At the r2SCAN level, Fe2GaSi (P4/mmm) shows a plasma energy of 5.18 eV, a √⟨v_F²⟩ of 3.95 ×10⁵ m/s, a ρ0λ product of 8.85 ×10⁻¹⁶ Ω m², an ωp,min of 4.81 eV, a highest plasma frequency ωp in any direction of 5.36 eV and a figure of merit ρλ along the optimal transport axis of 8.39 ×10⁻¹⁶ Ω m².